Calculated properties

| compound | symmetry | case | method | remark | result |
|---|---|---|---|---|---|
| Cd3SSeTe | Imm2 | (100) surface, 8.7 Å film | HSE06@PBE | - | calculated smallest direct gap 1.883 eV |
| Cu1 Ga1 La1 | P31m | neutral gallium-site vacancy (V_Ga), 27-atom cell | HSE06 | - | density of states within about 0.4 eV of the Fermi level 0.545 states/eV per atom |
| Al2 C5 Hf2 Ti2 | R-3m | carbon-site boron (B_C) (5-fold site), 1 in 15 | LDA | doubtful: it includes the strain energy of another functional's geometry | substitution energy 1.8 eV |
| Al1 B1 Ga1 N3 | Cc | - | GW (G0W0 from r²SCAN) | - | calculated widest gap near the Fermi level 5.625 eV; calculated gap between filled and empty levels 5.625 eV |
| Hf1 Pb1 S4 Tl2 | C2/c | neutral hafnium-on-lead antisite defect (Hf_Pb), 32-atom cell | r²SCAN | doubtful: the moment doesn't fit the electron count, so bands are partly filled on this k-mesh | net spin moment of the cell 1.339 μB; largest spin moment on one atom 0.300 μB |
| C1 Rh1 V2 (11-20) surface | P6_3/mmc | 4.2 Å film | HSE06 | - | work function 4.0 eV |
| La2 Pd3 Zn6 | P-62m | - | GGA-PBEsol | - | bulk modulus 85 GPa |
| TiTa2Mo3 | P4/mmm | - | r²SCAN | - | energy of formation -0.1 eV/atom |
| Co2PtNi9 | P-3m1 | - | HSE06 | - | calculated band gap 0.0 eV |
| Bi1 La1 Ni2 Sb1 (100) surface | P4/nmm | 4.5 Å film | r²SCAN | - | density of states within about 0.2 eV of the Fermi level 0.626 states/eV per atom |
| Lu1 O16 Sc2 Ta4 Y1 | C2 | - | GGA-PBEsol | - | volume 11 Å³/atom |
| As1 Cu1 In2 Se2 (100) surface | I-4m2 | 4.2 Å film | HSE06 | - | electron affinity 4.0 eV |